Calculated properties

At the r2SCAN level, DyCoSi [Pnma] shows an interband ε2 (3 eV) of 14 and an interband ε2 (5 eV) of 9.7.
At the r2SCAN level, Ni2Sn5 [C2/c] shows an interband ε2 (3 eV) of 21 and an interband ε2 (5 eV) of 5.5.
At the r2SCAN level, Sc4Ru2PtIn [R-3m] shows an interband ε2 (0.5 eV) of 71, an interband ε2 (0.75 eV) of 81, an interband ε2 (1 eV) of 56, an interband ε2 (1.25 eV) of 27, an interband ε2 (1.5 eV) of 16 and an interband ε2 (2 eV) of 11.
At the r2SCAN level, NiRhSn4 [P4/mmm] shows an interband ε2 (3 eV) of 13 and an interband ε2 (5 eV) of 12.
According to r2SCAN, Sc8As3PS3 [R-3m] has an interband ε2 (0.5 eV) of 43, an interband ε2 (0.75 eV) of 22, an interband ε2 (1 eV) of 19, an interband ε2 (1.25 eV) of 9.8, an interband ε2 (1.5 eV) of 7.5 and an interband ε2 (2 eV) of 6.5.
According to r2SCAN, Ca2Rh3IrSn4 [P-4m2] has an interband ε2 (3 eV) of 7.3 and an interband ε2 (5 eV) of 5.9.
At the r2SCAN level, SrPtAuAl5 [Imm2] shows an interband ε2 (0.5 eV) of 24, an interband ε2 (0.75 eV) of 26, an interband ε2 (1 eV) of 28, an interband ε2 (1.25 eV) of 27, an interband ε2 (1.5 eV) of 24 and an interband ε2 (2 eV) of 21.
At the r2SCAN level, La6CoRh2Au [R3] shows an interband ε2 (3 eV) of 13 and an interband ε2 (5 eV) of 6.0.
According to r2SCAN, LaIr2Si4 [Pnma] has an interband ε2 (3 eV) of 18 and an interband ε2 (5 eV) of 11.
According to r2SCAN, Ba5AgAu4 [P4/mmm] has an interband ε2 (3 eV) of 3.5 and an interband ε2 (5 eV) of 5.3.
According to r2SCAN, Mn6FeSnN2 [P4/mmm] has an interband ε2 (0.5 eV) of 55, an interband ε2 (0.75 eV) of 31, an interband ε2 (1 eV) of 29, an interband ε2 (1.25 eV) of 24, an interband ε2 (1.5 eV) of 19 and an interband ε2 (2 eV) of 17.
According to r2SCAN, Pa2Os2In [P4/mbm] has an interband ε2 (3 eV) of 22 and an interband ε2 (5 eV) of 13.